DFT results

r²SCAN run on Rb₂CuF₅ (P4/mmm) (remark: not the ground state) finished: lattice constant a = 6.154 Å, lattice constant c = 3.872 Å, density = 3.731 g/cm³, mean distance to the nearest neighbour = 2.147 Å
r²SCAN run on BaMgO₂ (P4/nmm) finished: lattice constant a = 3.935 Å, lattice constant c = 7.797 Å, density = 5.325 g/cm³, mean distance to the nearest neighbour = 2.189 Å
r²SCAN run on Al₃PAsSb (Cm) finished: lattice constant a = 13.53 Å, lattice constant b = 4.079 Å, lattice constant c = 5.770 Å, density = 3.556 g/cm³, mean distance to the nearest neighbour = 2.439 Å, β of the conventional cell = 115.2 °
r²SCAN run on MnCo (Pmma), +0.5% biaxial strain in the (001) plane finished: lattice constant a = 3.911 Å, lattice constant b = 2.425 Å, lattice constant c = 4.274 Å, density = 9.332 g/cm³, mean distance to the nearest neighbour = 2.400 Å, shortest distance from Co to its first shell of neighbours = 2.402 Å